{"compound": "H-decorated N dangling bond with two Si neighbours near the interface of Si3N4 on the polar surfaces of Al0.25Ga0.75N", "system": "3.4 Å into the amorphous Si3N4 from interface 2, the N face, (000-1), of Al0.25Ga0.75N against Si3N4", "method": "hybrid DFT (HSE06)", "remark": "one site in one model; shallow levels aren't counted; a lower structure may be missing; a form with H as a separate proton is probably lower", "stable charge state across the Al0.25Ga0.75N band gap [e]": 0.00}
{"compound": "Mg atom on the Ga site of a Ga dangling bond backed by three N, near the interface of SiO2 on the polar faces of Al0.25Ga0.75N", "system": "0.6 Å into the Al0.25Ga0.75N from interface 1, the metal face, (0001), of Al0.25Ga0.75N against SiO2", "method": "TASK", "remark": "one site in one model; shallow levels aren't counted", "stable charge state across the Al0.25Ga0.75N band gap [e]": 0.00}